Computed values

- CrCsSb2S7 (C2), FM configuration: DFT-LDA (remark: doubtful: the cell isn't fully relaxed) magnetic moment 0.27 μB per atom
- IrMo3 (P3m1): DFT (PBEsol) volume 15.1 Å³ per atom
- ordered Mg0.2Cd0.6Zn0.2S0.6Se0.4 (P1), P1 chemical order, 45% hetero-pairs: DFT (PBEsol) (remark: doubtful: it relaxed to a cell whose proportions differ from the given one's by over 8%) energy relative to the Cm order with 37% unlike pairs -8.664 meV/atom
- ordered Ag2Si0.5Ge0.5S3 (Cm), at a pressure of 8 GPa: N12-SX calculated smallest direct gap 1.815 eV
- β-cristobalite SiO2 (I-42d), +1.2% biaxial strain parallel to (100): GLLB-SC hole mass (harmonic mean over directions) 2.723 m_e
- AlIr3 (I4/mcm), +1% biaxial strain parallel to (001): DFT (r2SCAN) density of states within about 0.2 eV of the Fermi level 0.725 states/eV per atom, energy relative to the unstrained cell 4.096 meV/atom, mean in-plane stress, positive in tension 4.263 GPa
- ordered Hf2Sc0.5Ga0.5N (P-6m2), ε_[1-100] = -1%, uniaxial: DFT (r2SCAN) density of states within about 0.2 eV of the Fermi level 0.488 states/eV per atom, energy relative to the unstrained cell 1.363 meV/atom, uniaxial stress, positive in tension -2.520 GPa
- MoLa6O12 (R-3): hybrid DFT (HSE06) (remark: doubtful) electron effective mass 4.75 electron masses
- RhCoAs2 (Pmn2_1): mBEEF formation energy -0.45 eV per atom
- SnPt5Sb (P4/mmm): DFT (PBEsol) volume 17.3 Å³ per atom
- Sn2InCu8 (C2/m): DFT (r2SCAN) (remark: without LO-TO splitting) highest zone-center phonon 197 cm⁻¹
- C2H6N10O2 (P-1), at a pressure of 1.5 GPa: HLE16 (remark: doubtful) electron effective mass 4.18 electron masses
- RuCu5 (P4/mmm): r2SCAN+SOC calculated band gap 0.00 eV
- C50H48N6O2 (P-1): DFT-LDA calculated band gap 0.89 eV
- Hf2NbTe6 (P-31c): MS-PBEl (remark: doubtful: it includes the strain energy of another functional's geometry) energy relative to the P-31m order with 67% unlike pairs 0.390 meV/atom
- LaIrAs (I41md): hybrid DFT (HSE06) calculated band gap 0.00 eV; vs experiment: band gap 0 eV (a metal, no gap)